[r²SCAN] Cr1 K1 N1 O9 U1 (space group P21/c, no. 14): potassium 3p occupation number per atom = 6.0, occupied K 3p band center relative to the valence band maximum = -10.70 eV, chromium 3d occupation number per atom = 3.9, occupied Cr 3d band center relative to the valence band maximum = -3.73 eV, uranium 6d occupation number per atom = 1.6, occupied U 6d band center relative to the valence band maximum = -3.07 eV
[r²SCAN shifted to the HSE06 gap] Ba4 Na1 O12 Sb3 (space group Im-3m, no. 229): long-wavelength refractive index = 1.95, ε_inf = 3.79, refractive index at a wavelength of 589 nm = 1.98, Abbe no. = 35, photon energy at which the direct absorption coefficient reaches 1 μm⁻¹ = 4.07 eV, calculated absorption edge offset above Eg = 0.48 eV
[r²SCAN+rVV10] Na2 Sn1 Te4 U1 (space group P2/m, no. 10): shortest U–Te distance = 3.03 Å, shortest Sn–Te distance = 3.14 Å, shortest Na–Te distance = 3.20 Å
[r²SCAN] Ba1 Pt1 Sn1 Zn2 (space group I4mm, no. 107): real part of the dielectric function at 633 nm = -6.7, imaginary permittivity ε″ at 633 nm = 24